compound; symmetry; method; remark; result
ordered BiSbSe1.5Te1.5; Cm, No. 8; PET-OMat-S (machine-learned potential); -; bulk elastic modulus 14 GPa
B3N2P; Imm2, No. 44; rSCAN; doubtful: it includes the strain energy of another functional's geometry; E_form -0.60 eV per atom